DFT results

| formula | symmetry | case | functional | remark | substitution energy [eV] |
|---|---|---|---|---|---|
| triclinic Tl₂Cd₃Sb₃ | P-1 | P-for-Sb substitution (next to 3 Cd and 1 Sb), 1 in every 12 substituted | HSE06 | doubtful: it includes the strain energy of another functional's geometry | 0.3 |
| rhombohedral La₈P₃NS₃ | R-3m | Te-for-P substitution, 1 in every 6 substituted | r2SCAN+SOC | doubtful: it includes the strain energy of another functional's geometry | 0.5 |
| In7AsSb6 | Cm | Cd substituting for In (site 7 of 7), 1 in 21 | PBEsol | - | 0.5 |
| hexagonal In₃Au₂Pd₃ | P6₃/mcm | Pt-for-Au substitution, 1 in every 8 substituted | GAM | doubtful: this method may have relaxed the cell to another structure than the given one | -1.1 |
| cubic Al₂RuTi | F-43m | Zr-for-Ti substitution, 1 in every 16 substituted | WC | doubtful: it includes the strain energy of another functional's geometry | 0.3 |
| monoclinic VMn₂PO₇ | Cm | Al-for-Mn substitution, 1 in every 8 substituted | r2SCAN+rVV10 | doubtful: it includes the strain energy of another functional's geometry | -2.2 |
| cubic MoWTaTi | F-43m | Mn-for-Mo substitution, 1 in every 8 substituted | r2SCAN | - | 0.4 |
| Pb2SeTe | Pmm2 | Bi substituting for Se, 1 in 8 | MACE-MPA-0 (machine-learned potential) | - | 1.5 |
| stannite HgCu₂SiTe₄ | - | Sb-for-Si substitution, 1 in every 5 substituted | PBEsol+D3 | doubtful: it includes the strain energy of another functional's geometry | 0.8 |
| rhombohedral GaIn₆N₇ | R-3 | Y-for-In substitution, 1 in every 12 substituted | r2SCAN+SOC | doubtful: it includes the strain energy of another functional's geometry | -4.2 |
| monoclinic gallium sesquisulfide | - | Sb-for-S substitution (site 1 of 3), 1 in every 24 substituted | PBEsol | - | 2.3 |
| tetragonal Hf₃Si₂ | P4/mbm | Pd-for-Si substitution, 1 in every 12 substituted | PET-OMat-S (machine-learned potential) | - | 1.2 |
| orthorhombic Ti₃Ba₄O₁₀ | Fmm2 | Zr-for-Ti substitution (site 1 of 2), 1 in every 6 substituted | r2SCAN | - | -0.8 |
| monoclinic KP₂BiSe₆ | P2₁ | Ge-for-Bi substitution, 1 in every 4 substituted | HSE06 | - | 1.4 |
| Ta2CrC3 | P-3m1 | Cu substituting for Cr, 1 in 8 | r2SCAN | - | 3.3 |
| wurtzite beryllia | - | P-for-O substitution, 1 in every 36 substituted | HSE06 | doubtful: it includes the strain energy of another functional's geometry | 11.7 |